At the LAK on r2SCAN geometries level, an In atom (bonded to 5 O at 2.03 to 2.54 Å) in amorphous InGaZnO4 (defect-free, quenched sample 5) (remark: such values missed their lab check, which had only other elements; a learned potential made the glass) shows a quadrupole coupling C_Q of ¹¹⁵In of 185 MHz.